DFT results

Compound & Space group & System & Theory & Result \\
\hline
BaRh2Sn & R-3m & ε_[0001] = -0.75%, uniaxial & PET-OMAD-S (machine-learned potential) & lowest zone-centre optic mode frequency (negative when imaginary) 64.68 cm^-1 \\
InAl3Sb2As2 & Cm & under biaxial strain of +1.6% in the (010) plane & hybrid DFT (HSE06) & atomic volume 27.9 Å³/atom \\